First-principles data

Formula	Symmetry	Method	Atomic volume [Å³ per atom]
CoNiB	Ima2	MACE-MPA-0 (machine-learned potential)	8.7
Cd3SeTe2	P3m1	Stillinger-Weber (force field)	31.8
ordered Zn$_{0.75}$Cd$_{0.25}$Te$_{0.5}$Se$_{0.5}$	Cmm2	r2SCAN	27.1
Sr$_2$SnBiP$_2$	P4mm	PET-OMat-S (machine-learned potential)	30.2